First-principles data

1. β-Si3N4 (P63/m), C substituting for N (site 1 of 2), 1 in 16: HSE06@PBE calculated widest band gap in the vicinity of the Fermi level 3.217 eV, calculated gap between the highest occupied and lowest unoccupied levels 1.894 eV, total spin magnetic moment of the cell 1 μ_B, highest spin magnetic moment among all atomic sites 0.224 μ_B; vs measured: undoped Si3N4 (amorphous): band gap = 5.0 eV (stoichiometric)